Simulation summary

Crystal, Space group, Theory, Result
orthorhombic AgSbO, Pnma, r²SCAN, density 6.402 g/cm³; average distance from each atom to its closest neighbor 2.083 angstrom; lattice parameter a 11.23 angstrom; unit-cell parameter b 4.080 angstrom; c lattice constant 5.563 angstrom; avg. NN distance at the O site (4 neighbors) 2.262 angstrom
rhombohedral In2BiS, R-3m, r²SCAN, V/N 26.5 Å³/atom